Relaxed structures from a DFT study of an ordered monolayer of C6H6O (R-OH → RO* + H*, R = phenyl, H* on a surface anion) on bare tetragonal SrTiO3(001), SrO-ended

They can include metastable forms, forms that only their symmetry keeps from distorting, and reference structures, such as a clean host or a free molecule. Many lattices were held, and may come from another functional. Learned potentials proposed many of the starting structures, and made any amorphous part.

A slab (18 C, 18 H, 31 O, 12 Sr and 8 Ti atoms), relaxed in rev-vdW-DF2 with the first 20 atoms held:
87
Lattice="5.5023 0 0 0 11.0046 0 0 0 36" pbc="T T F"
O 5.495 0.001 1
O 2.754 2.752 1
O 5.495 5.503 1
O 2.754 8.255 1
Sr 2.751 0.003 1.193
Sr 5.499 2.754 1.193
Sr 2.751 5.505 1.193
Sr 5.499 8.256 1.193
Ti 5.501 0.002 2.918
O 1.31 1.441 2.95
Ti 2.749 2.753 2.918
Ti 5.501 5.505 2.918
O 1.31 6.943 2.95
Ti 2.749 8.256 2.918
O 4.061 1.313 2.957
O 4.188 4.064 2.957
O 1.437 4.192 2.951
O 4.061 6.816 2.957
O 4.188 9.567 2.957
O 1.437 9.694 2.951
Sr 2.74 0 4.941
O 5.485 5.496 4.927
O 2.762 8.243 4.931
O 5.47 0.062 4.954
O 2.827 2.728 4.99
Sr 5.462 2.786 4.983
Sr 2.739 5.505 5.011
Sr 5.494 8.21 4.965
O 1.556 1.196 6.84
O 1.214 3.971 6.835
Ti 2.746 8.281 6.844
O 4.015 9.786 6.849
Ti 5.493 0.037 6.884
Ti 2.656 2.782 6.914
O 4.263 7.015 6.891
O 1.26 9.475 6.856
Ti 5.46 5.506 7.023
O 1.542 6.783 6.973
O 3.934 4.232 7.071
O 4.301 1.504 7.174
Sr 2.757 0.045 8.827
O 0.079 5.513 8.832
Sr 0.023 8.206 8.815
O 3.028 8.464 8.92
O 0.275 10.713 8.921
O 2.299 2.632 8.979
Sr 5.287 2.948 9.108
Sr 2.661 5.63 9.055
H 5.304 0.181 9.693
H 2.508 8.121 9.744
H 2.731 2.986 9.821
O 4.306 0.992 10.518
O 3.63 4.062 10.642
O 1.583 7.372 10.625
H 0.252 5.366 11.506
H 5.084 8.858 11.588
C 4.35 1.049 11.872
H 0.803 1.974 11.922
C 3.864 4.404 11.936
C 1.517 7.888 11.882
H 2.433 0.071 12.185
C 5.042 5.088 12.29
C 0.412 8.663 12.282
C 5.456 1.625 12.523
H 3.404 7.048 12.522
C 3.294 0.558 12.659
H 2.003 3.596 12.669
C 2.54 7.649 12.815
C 2.929 4.104 12.942
C 5.282 5.441 13.621
C 0.312 9.145 13.586
C 5.487 1.754 13.908
H 0.695 5.98 13.873
H 4.941 9.732 13.872
C 3.33 0.689 14.049
C 2.434 8.131 14.119
C 3.179 4.457 14.265
H 0.847 2.228 14.384
C 1.316 8.87 14.516
H 2.493 0.307 14.634
C 4.357 5.122 14.615
C 4.419 1.293 14.681
H 3.238 7.915 14.827
H 2.436 4.215 15.031
H 1.229 9.24 15.541
H 4.549 5.401 15.655
H 4.433 1.408 15.767

A slab (18 C, 18 H, 31 O, 12 Sr and 8 Ti atoms), relaxed in rev-vdW-DF2 with the first 20 atoms held:
87
Lattice="5.5023 0 0 0 11.0046 0 0 0 36" pbc="T T F"
O 5.495 0.001 1
O 2.754 2.752 1
O 5.495 5.503 1
O 2.754 8.255 1
Sr 2.751 0.003 1.193
Sr 5.499 2.754 1.193
Sr 2.751 5.505 1.193
Sr 5.499 8.256 1.193
Ti 5.501 0.002 2.918
O 1.31 1.441 2.95
Ti 2.749 2.753 2.918
Ti 5.501 5.505 2.918
O 1.31 6.943 2.95
Ti 2.749 8.256 2.918
O 4.061 1.313 2.957
O 4.188 4.064 2.957
O 1.437 4.192 2.951
O 4.061 6.816 2.957
O 4.188 9.567 2.957
O 1.437 9.694 2.951
Sr 2.742 0.002 4.937
O 5.468 0.054 4.948
O 5.48 5.492 4.931
O 2.765 8.242 4.931
O 2.829 2.739 4.992
Sr 5.463 2.787 4.983
Sr 2.739 5.504 5.01
Sr 5.492 8.213 4.966
O 1.563 1.19 6.827
O 1.204 3.967 6.847
Ti 2.741 8.287 6.841
Ti 5.494 0.044 6.88
Ti 2.654 2.789 6.922
O 4.259 7.015 6.894
O 1.261 9.468 6.852
O 4.012 9.785 6.855
Ti 5.461 5.52 7.023
O 1.54 6.778 6.961
O 3.927 4.24 7.091
O 4.312 1.507 7.172
Sr 2.754 0.044 8.818
O 0.084 5.537 8.84
Sr 0.01 8.219 8.838
O 3.015 8.433 8.933
O 0.281 10.711 8.893
O 2.303 2.607 8.966
Sr 2.664 5.663 9.048
Sr 5.3 2.983 9.109
H 5.291 0.238 9.618
H 2.742 2.993 9.795
H 2.479 8.162 9.776
O 4.358 1.035 10.477
O 3.569 4.077 10.634
O 1.493 7.516 10.679
H 0.356 5.127 11.387
C 4.557 0.633 11.759
H 3.71 6.618 11.813
H 1.002 1.556 11.906
C 4.09 3.985 11.884
H 2.661 10.586 11.934
C 1.752 7.533 12.012
C 5.341 4.563 12.172
C 0.239 0.975 12.436
C 3.59 10.878 12.439
C 2.955 7 12.509
H 5.398 8.507 12.56
H 2.419 2.895 12.699
C 3.391 3.338 12.918
C 0.822 8.055 12.927
C 0.356 4.519 13.47
H 1.312 5.003 13.681
C 0.409 0.647 13.777
C 3.769 10.543 13.781
C 3.192 6.921 13.88
C 3.914 3.298 14.206
H 4.123 6.474 14.232
H 1.324 0.954 14.291
C 1.064 7.972 14.298
H 2.998 9.958 14.289
C 5.151 3.886 14.492
C 4.919 10.946 14.462
C 2.24 7.393 14.785
H 3.35 2.794 14.996
H 0.315 8.362 14.99
H 0.057 3.857 15.505
H 5.049 10.7 15.519
H 2.417 7.319 15.861

A slab (18 C, 18 H, 31 O, 12 Sr and 8 Ti atoms), relaxed in rev-vdW-DF2 with the first 20 atoms held:
87
Lattice="5.5023 0 0 0 11.0046 0 0 0 36" pbc="T T F"
O 5.495 0.001 1
O 2.754 2.752 1
O 5.495 5.503 1
O 2.754 8.255 1
Sr 2.751 0.003 1.193
Sr 5.499 2.754 1.193
Sr 2.751 5.505 1.193
Sr 5.499 8.256 1.193
Ti 5.501 0.002 2.918
O 1.31 1.441 2.95
Ti 2.749 2.753 2.918
Ti 5.501 5.505 2.918
O 1.31 6.943 2.95
Ti 2.749 8.256 2.918
O 4.061 1.313 2.957
O 4.188 4.064 2.957
O 1.437 4.192 2.951
O 4.061 6.816 2.957
O 4.188 9.567 2.957
O 1.437 9.694 2.951
O 5.429 5.457 4.904
Sr 5.487 8.214 4.949
O 2.829 8.324 4.924
O 5.402 0.039 4.992
O 2.839 2.722 4.989
Sr 5.478 2.794 5.003
Sr 2.773 5.498 4.962
Sr 2.766 11.001 4.965
O 1.49 6.765 6.714
O 1.57 1.199 6.838
Ti 2.711 8.333 6.849
O 1.193 9.461 6.783
Ti 0.049 0.067 6.93
Ti 2.705 2.781 6.912
O 1.266 3.995 6.862
O 4.207 7.002 6.912
Ti 0.01 5.58 6.965
O 3.998 4.204 7.054
O 3.957 9.758 7.115
O 4.318 1.498 7.205
O 0.154 5.64 8.804
Sr 2.724 5.617 8.769
O 2.434 8.047 8.858
Sr 5.473 8.278 8.853
O 0.417 10.771 8.93
O 2.379 2.647 8.972
Sr 2.908 0.149 9.078
Sr 5.371 3.088 9.09
H 5.493 0.288 9.697
H 2.94 8.484 9.654
H 2.803 3.134 9.758
O 3.858 9.14 10.549
O 4.641 1.217 10.596
O 3.637 4.198 10.57
H 1.292 5.434 11.063
H 1.536 2.214 11.258
H 1.45 10.001 11.346
C 3.262 4.747 11.748
C 3.407 9.16 11.826
C 5.079 1.463 11.856
C 2.021 5.411 11.887
C 0.846 2.032 12.092
C 2.133 9.671 12.142
H 5.201 8.288 12.626
H 3.291 0.739 12.81
H 5.05 4.144 12.786
C 4.097 4.665 12.877
C 4.224 8.707 12.874
C 4.267 1.191 12.971
C 1.643 5.966 13.113
H 0.671 6.454 13.2
C 1.255 2.368 13.387
H 2.225 2.844 13.533
C 1.738 9.818 13.475
H 0.773 10.275 13.697
C 3.699 5.2 14.098
C 2.47 5.854 14.228
C 3.818 8.837 14.197
C 4.69 1.503 14.26
C 0.431 2.104 14.479
C 2.582 9.414 14.509
H 4.365 5.098 14.961
H 4.484 8.497 14.995
H 4.024 1.282 15.1
H 2.163 6.282 15.185
H 0.756 2.371 15.488
H 2.275 9.543 15.55

A slab (6 C, 6 H, 15 O, 6 Sr and 4 Ti atoms), relaxed in rev-vdW-DF2 with the first 10 atoms held:
37
Lattice="5.5023 0 0 0 5.5023 0 0 0 36" pbc="T T F"
O 5.495 0.001 1
O 2.754 2.752 1
Sr 2.751 0.003 1.193
Sr 5.499 2.754 1.193
Ti 5.501 0.002 2.918
O 1.31 1.441 2.95
Ti 2.749 2.753 2.918
O 4.061 1.313 2.957
O 4.188 4.064 2.957
O 1.437 4.192 2.951
O 2.774 2.808 4.932
Sr 0.001 2.759 4.97
O 5.45 5.448 4.956
Sr 2.767 5.487 4.961
Ti 0.003 0.033 6.848
O 1.499 1.224 6.791
O 4.268 1.5 6.918
Ti 2.722 2.75 7.012
O 1.234 4.019 6.968
O 4.029 4.268 7.086
O 2.617 2.584 8.837
Sr 2.725 0.017 8.857
Sr 5.442 2.789 8.864
O 0.222 0.292 8.995
H 5.305 5.295 9.773
O 4.441 4.26 10.583
H 2.208 3.118 11.321
C 3.611 4.74 11.519
C 2.402 4.069 11.825
H 4.809 0.992 11.958
C 3.874 0.465 12.176
C 1.521 4.585 12.776
H 0.594 4.048 12.995
C 2.986 0.965 13.13
C 1.806 0.281 13.438
H 3.215 1.909 13.631
H 1.113 0.68 14.181

A slab (6 C, 6 H, 15 O, 6 Sr and 4 Ti atoms), relaxed in rev-vdW-DF2 with the first 10 atoms held:
37
Lattice="5.5023 0 0 0 5.5023 0 0 0 36" pbc="T T F"
O 5.495 0.001 1
O 2.754 2.752 1
Sr 2.751 0.003 1.193
Sr 5.499 2.754 1.193
Ti 5.501 0.002 2.918
O 1.31 1.441 2.95
Ti 2.749 2.753 2.918
O 4.061 1.313 2.957
O 4.188 4.064 2.957
O 1.437 4.192 2.951
O 5.469 0.048 4.93
Sr 2.742 0.008 4.973
O 2.808 2.704 4.957
Sr 5.48 2.742 4.966
Ti 2.726 2.787 6.838
O 1.266 3.988 6.793
O 1.508 1.279 6.947
O 3.99 4.238 6.949
Ti 0.005 0.013 7.016
O 4.212 1.511 7.086
O 0.157 5.35 8.822
Sr 2.76 0.055 8.864
Sr 5.483 2.793 8.873
O 2.496 3.019 9.047
H 2.927 2.597 9.835
O 4.02 1.513 10.539
C 4.713 0.812 11.441
H 0.835 2.251 11.621
H 3.262 4.7 11.608
C 0.459 1.268 11.928
C 4.246 5.067 11.92
C 4.981 4.329 12.848
C 1.188 0.524 12.855
H 2.143 0.911 13.218
H 4.586 3.374 13.204
C 0.709 4.797 13.32
H 1.282 4.217 14.047

A slab (6 C, 6 H, 15 O, 6 Sr and 4 Ti atoms), relaxed in rev-vdW-DF2 with the first 10 atoms held:
37
Lattice="5.5023 0 0 0 5.5023 0 0 0 36" pbc="T T F"
O 5.495 0.001 1
O 2.754 2.752 1
Sr 2.751 0.003 1.193
Sr 5.499 2.754 1.193
Ti 5.501 0.002 2.918
O 1.31 1.441 2.95
Ti 2.749 2.753 2.918
O 4.061 1.313 2.957
O 4.188 4.064 2.957
O 1.437 4.192 2.951
O 5.448 5.476 4.933
Sr 5.495 2.749 4.97
O 2.799 2.804 4.957
Sr 2.767 5.486 4.96
O 1.528 1.249 6.794
Ti 2.719 2.745 6.849
O 1.25 3.984 6.924
Ti 0.001 0.026 7.013
O 4.236 1.518 6.964
O 3.984 4.225 7.085
O 0.161 0.135 8.84
Sr 2.73 0.019 8.859
Sr 5.467 2.807 8.865
O 2.461 2.525 8.996
H 2.966 2.938 9.774
O 4 3.794 10.591
H 5.106 0.535 11.348
C 3.5 4.613 11.525
C 4.153 0.327 11.843
H 1.757 3.392 11.941
C 2.27 4.332 12.169
C 3.616 1.197 12.792
H 4.14 2.13 13.019
C 1.748 5.211 13.12
C 2.415 0.895 13.44
H 0.802 4.967 13.609
H 1.998 1.581 14.18

A slab (12 C, 12 H, 44 O, 18 Sr and 12 Ti atoms), relaxed in rev-vdW-DF2 with the first 30 atoms held:
98
Lattice="-5.5023 11.0046 0 -5.5023 -5.5023 0 0 0 36" pbc="T T F"
O -5.509 0.001 1
O -0.007 0.001 1
O -8.251 2.752 1
O -2.748 2.752 1
O -5.509 5.503 1
O -8.251 8.255 1
Sr -5.506 -2.748 1.193
Sr -8.254 0.002 1.193
Sr -2.751 0.002 1.193
Sr -5.506 2.754 1.193
Sr -8.254 5.505 1.193
Sr -5.506 8.256 1.193
O -4.192 -4.062 2.95
Ti -2.753 -2.749 2.918
Ti -5.504 0.002 2.918
Ti -0.002 0.002 2.918
O -4.192 1.441 2.95
Ti -8.255 2.753 2.918
Ti -2.753 2.753 2.918
Ti -5.504 5.505 2.918
O -4.192 6.943 2.95
O -6.817 -1.438 2.957
O -4.065 -1.311 2.951
O -6.943 1.313 2.957
O -1.441 1.313 2.957
O -6.817 4.064 2.957
O -9.568 4.192 2.951
O -4.065 4.192 2.951
O -6.943 6.816 2.957
O -6.817 9.567 2.957
O -5.471 -5.467 4.909
O -2.781 -2.782 4.904
Sr -2.724 0.035 4.947
O -2.763 2.738 4.937
O -5.493 5.498 4.936
Sr -5.552 8.255 4.95
Sr -5.512 -2.803 4.957
O -5.554 0.092 4.996
O -8.179 2.683 4.997
Sr -5.453 2.801 4.976
Sr -2.82 5.443 4.97
Sr -8.249 5.541 4.977
O -1.513 -1.23 6.774
Ti -2.757 -2.745 6.921
O -4.294 -1.496 6.879
O -7.018 -1.211 6.932
Ti -5.502 -0.014 6.867
O -1.24 1.515 6.922
Ti -8.26 2.757 6.869
O -9.752 3.965 6.868
O -4.239 4.011 6.907
O -6.74 7.007 6.888
Ti -5.505 10.977 6.95
O -4.027 1.248 7
Ti -2.715 2.744 7.021
O -7.006 4.227 6.973
Ti -5.52 5.518 7.011
O -9.496 6.742 6.973
O -3.976 6.755 6.982
O -6.771 1.486 7.249
O -2.659 -2.624 8.76
Sr -2.688 -0.077 8.792
Sr -5.412 2.855 8.814
Sr -2.79 5.436 8.808
Sr -5.58 8.284 8.825
O -5.582 10.903 8.815
Sr -5.365 -2.899 8.924
O -2.745 2.79 8.909
O -5.477 5.48 8.902
Sr -8.347 5.6 8.954
O -5.279 -0.312 9.083
O -8.527 3.032 9.077
H -8.059 2.476 9.747
H -5.769 0.205 9.771
O -6.964 1.311 10.546
O -9.484 6.989 10.869
H -4.426 1.345 11.282
C -8.539 7.761 11.362
C -6.448 2.096 11.507
H -7.008 6.208 11.488
H -4.283 -1.483 11.628
C -7.211 7.283 11.57
C -3.256 -1.865 11.663
C -5.057 2.09 11.779
C -6.16 8.153 11.877
C -2.198 -1.007 11.956
H -8.325 3.042 12.031
H -5.154 7.739 12.025
C -6.377 9.53 12.023
H -2.403 0.05 12.171
C -7.246 3.029 12.213
H -5.554 10.218 12.228
C -4.493 2.993 12.685
H -3.414 2.967 12.864
C -6.673 3.915 13.123
C -5.293 3.915 13.359
H -7.314 4.627 13.65
H -4.853 4.621 14.066

A slab (12 C, 12 H, 44 O, 18 Sr and 12 Ti atoms), relaxed in rev-vdW-DF2 with the first 30 atoms held:
98
Lattice="-5.5023 11.0046 0 -5.5023 -5.5023 0 0 0 36" pbc="T T F"
O -5.509 0.001 1
O -0.007 0.001 1
O -8.251 2.752 1
O -2.748 2.752 1
O -5.509 5.503 1
O -8.251 8.255 1
Sr -5.506 -2.748 1.193
Sr -8.254 0.002 1.193
Sr -2.751 0.002 1.193
Sr -5.506 2.754 1.193
Sr -8.254 5.505 1.193
Sr -5.506 8.256 1.193
O -4.192 -4.062 2.95
Ti -2.753 -2.749 2.918
Ti -5.504 0.002 2.918
Ti -0.002 0.002 2.918
O -4.192 1.441 2.95
Ti -8.255 2.753 2.918
Ti -2.753 2.753 2.918
Ti -5.504 5.505 2.918
O -4.192 6.943 2.95
O -6.817 -1.438 2.957
O -4.065 -1.311 2.951
O -6.943 1.313 2.957
O -1.441 1.313 2.957
O -6.817 4.064 2.957
O -9.568 4.192 2.951
O -4.065 4.192 2.951
O -6.943 6.816 2.957
O -6.817 9.567 2.957
O -5.472 -5.467 4.91
O -2.78 -2.779 4.903
Sr -2.725 0.034 4.946
O -2.762 2.738 4.938
O -5.493 5.497 4.936
Sr -5.552 8.254 4.95
Sr -5.512 -2.803 4.956
O -5.554 0.091 4.998
O -8.178 2.683 4.997
Sr -5.455 2.801 4.977
Sr -2.819 5.444 4.971
Sr -8.248 5.541 4.977
O -1.515 -1.226 6.778
Ti -2.755 -2.745 6.921
O -4.296 -1.497 6.88
O -7.02 -1.208 6.936
Ti -5.501 -0.014 6.868
O -1.237 1.518 6.924
Ti -8.261 2.757 6.869
O -9.754 3.965 6.867
O -4.24 4.01 6.909
O -6.738 7.01 6.886
Ti -5.503 10.979 6.949
O -4.024 1.245 6.999
Ti -2.715 2.743 7.021
O -7.008 4.23 6.972
Ti -5.521 5.517 7.01
O -9.494 6.741 6.971
O -3.975 6.754 6.98
O -6.768 1.489 7.248
O -2.66 -2.627 8.761
Sr -2.687 -0.076 8.79
Sr -5.41 2.856 8.817
Sr -2.794 5.437 8.807
Sr -5.58 8.284 8.828
O -5.58 10.907 8.816
Sr -5.365 -2.898 8.926
O -2.748 2.789 8.911
O -5.476 5.48 8.901
Sr -8.349 5.601 8.954
O -5.274 -0.31 9.088
O -8.529 3.033 9.072
H -8.061 2.474 9.74
H -5.769 0.205 9.774
O -6.975 1.313 10.54
O -9.483 6.993 10.874
H -4.445 1.354 11.309
C -8.516 7.741 11.36
C -6.474 2.097 11.508
H -7.025 6.149 11.485
H -4.212 -1.47 11.629
C -7.2 7.229 11.561
C -3.195 -1.878 11.657
C -5.086 2.097 11.797
C -2.112 -1.047 11.937
C -6.123 8.072 11.857
H -8.361 3.033 12.012
H -5.128 7.63 11.994
C -6.302 9.455 11.997
H -2.286 0.016 12.147
C -7.285 3.026 12.207
H -5.461 10.124 12.192
C -4.537 3 12.713
H -3.462 2.975 12.91
C -6.727 3.913 13.125
C -5.35 3.919 13.378
H -7.378 4.621 13.645
H -4.922 4.625 14.091

A slab (12 C, 12 H, 44 O, 18 Sr and 12 Ti atoms), relaxed in rev-vdW-DF2 with the first 30 atoms held:
98
Lattice="-5.5023 11.0046 0 -5.5023 -5.5023 0 0 0 36" pbc="T T F"
O -5.509 0.001 1
O -0.007 0.001 1
O -8.251 2.752 1
O -2.748 2.752 1
O -5.509 5.503 1
O -8.251 8.255 1
Sr -5.506 -2.748 1.193
Sr -8.254 0.002 1.193
Sr -2.751 0.002 1.193
Sr -5.506 2.754 1.193
Sr -8.254 5.505 1.193
Sr -5.506 8.256 1.193
O -4.192 -4.062 2.95
Ti -2.753 -2.749 2.918
Ti -5.504 0.002 2.918
Ti -0.002 0.002 2.918
O -4.192 1.441 2.95
Ti -8.255 2.753 2.918
Ti -2.753 2.753 2.918
Ti -5.504 5.505 2.918
O -4.192 6.943 2.95
O -6.817 -1.438 2.957
O -4.065 -1.311 2.951
O -6.943 1.313 2.957
O -1.441 1.313 2.957
O -6.817 4.064 2.957
O -9.568 4.192 2.951
O -4.065 4.192 2.951
O -6.943 6.816 2.957
O -6.817 9.567 2.957
Sr -5.536 -2.702 4.942
O -5.538 0.063 4.939
O -2.752 2.723 4.936
O -5.484 5.518 4.939
O -8.252 8.203 4.911
Sr -2.832 0.019 4.954
O -8.248 2.713 4.997
Sr -5.46 2.738 4.984
Sr -8.187 5.548 4.974
Sr -2.766 5.456 4.968
O -10.947 5.551 4.954
Sr -5.537 8.201 4.957
O -4.273 -1.525 6.809
O -1.504 -1.196 6.825
Ti -5.503 10.995 6.806
Ti -2.754 -2.735 6.938
O -7.035 -1.225 6.888
Ti -8.249 2.765 6.879
O -9.795 3.986 6.936
O -4.266 3.976 6.917
O -7.031 4.255 6.932
O -6.742 7.005 6.914
Ti -5.503 -0.017 7.014
O -3.999 1.239 6.957
O -1.207 1.511 6.963
Ti -2.726 2.744 7.003
Ti -5.468 5.495 7.016
O -3.968 6.747 7.02
O -6.771 1.542 7.146
O -9.509 6.72 7.05
Sr -5.395 -2.783 8.832
O -2.679 -2.589 8.773
Sr -2.774 -0.039 8.81
Sr -5.565 8.246 8.817
O -5.411 -0.2 8.869
Sr -8.186 -0.096 8.899
Sr -5.416 2.793 8.869
O -2.738 2.779 8.899
O -5.519 5.455 8.899
Sr -8.179 5.581 8.85
O -0.241 -0.178 9.056
O -8.466 3.066 9.061
H -8.199 2.473 9.822
H -10.788 5.641 9.867
O -9.659 6.802 10.712
O -7.557 1.291 10.841
H -5.08 0.496 11.185
H -7.174 6.039 11.346
C -8.744 7.556 11.301
C -6.62 1.971 11.49
C -7.413 7.097 11.505
C -5.283 1.49 11.592
C -3.514 -2.11 11.697
H -4.552 -1.757 11.675
C -6.394 7.964 11.909
C -6.879 3.26 12.035
H -7.908 3.634 12.01
H -5.378 7.57 12.046
C -2.492 -1.253 12.101
C -4.271 2.28 12.144
H -3.245 1.901 12.177
C -6.663 9.312 12.172
H -2.74 -0.232 12.406
H -5.869 9.993 12.486
C -4.542 3.555 12.647
C -5.86 4.022 12.607
H -6.098 5.002 13.03
H -3.747 4.169 13.074

A slab (12 C, 12 H, 44 O, 18 Sr and 12 Ti atoms), relaxed in rev-vdW-DF2 with the first 30 atoms held:
98
Lattice="-5.5023 11.0046 0 -5.5023 -5.5023 0 0 0 36" pbc="T T F"
O -5.509 0.001 1
O -0.007 0.001 1
O -8.251 2.752 1
O -2.748 2.752 1
O -5.509 5.503 1
O -8.251 8.255 1
Sr -5.506 -2.748 1.193
Sr -8.254 0.002 1.193
Sr -2.751 0.002 1.193
Sr -5.506 2.754 1.193
Sr -8.254 5.505 1.193
Sr -5.506 8.256 1.193
O -4.192 -4.062 2.95
Ti -2.753 -2.749 2.918
Ti -5.504 0.002 2.918
Ti -0.002 0.002 2.918
O -4.192 1.441 2.95
Ti -8.255 2.753 2.918
Ti -2.753 2.753 2.918
Ti -5.504 5.505 2.918
O -4.192 6.943 2.95
O -6.817 -1.438 2.957
O -4.065 -1.311 2.951
O -6.943 1.313 2.957
O -1.441 1.313 2.957
O -6.817 4.064 2.957
O -9.568 4.192 2.951
O -4.065 4.192 2.951
O -6.943 6.816 2.957
O -6.817 9.567 2.957
Sr -5.523 -2.77 4.923
O -5.552 0.078 4.913
O -2.764 2.754 4.914
O -10.986 5.496 4.927
O -8.174 8.179 4.93
Sr -8.225 -0.041 4.958
Sr -2.754 0.005 4.958
O -8.227 2.739 4.995
Sr -5.457 2.7 4.969
Sr -8.299 5.546 4.968
O -5.543 5.548 5.002
Sr -5.569 8.304 4.989
O -4.267 -1.527 6.722
O -7.018 -1.233 6.876
O -1.505 -1.239 6.897
Ti -5.478 -0.023 6.944
O -3.995 1.253 6.91
O -1.237 1.524 6.873
Ti -8.268 2.769 6.867
O -9.755 3.996 6.931
O -4.269 3.992 6.875
Ti -5.486 5.51 6.891
O -9.493 6.746 6.931
Ti -2.777 -2.724 6.983
Ti -0.023 0.024 6.971
Ti -2.742 2.767 6.965
O -7.014 4.257 7.024
O -3.982 6.738 6.988
O -6.783 1.523 7.085
O -6.724 6.977 7.145
Sr -5.485 -2.729 8.77
O -2.896 -2.572 8.843
O -5.352 -0.185 8.781
Sr -8.145 -0.015 8.831
Sr -2.785 0.033 8.84
Sr -5.411 2.688 8.823
Sr -8.338 5.547 8.83
O -0.05 0.037 8.878
O -2.713 2.767 8.867
Sr -5.607 8.421 8.935
O -5.224 5.208 9.044
O -8.533 2.964 9.081
H -5.532 5.8 9.792
H -8.063 2.624 9.875
O -6.903 1.416 10.648
O -6.251 6.94 10.808
C -5.945 0.788 11.303
H -8.685 7.785 11.309
H -4.563 2.478 11.403
C -7.192 6.235 11.425
H -7.078 -1.034 11.646
C -4.687 1.4 11.566
C -8.506 6.751 11.61
C -6.09 -0.563 11.73
H -5.959 4.482 11.736
C -6.971 4.888 11.826
C -3.606 0.664 12.059
C -9.533 5.943 12.107
H -5.038 -4.646 12.213
C -5.012 -1.283 12.233
H -2.651 1.172 12.24
C -8.007 4.096 12.323
C -3.743 -0.693 12.365
C -9.303 4.608 12.453
H -5.157 -2.319 12.555
H -7.799 3.057 12.588
H -2.904 -1.266 12.764
H -10.113 3.977 12.824
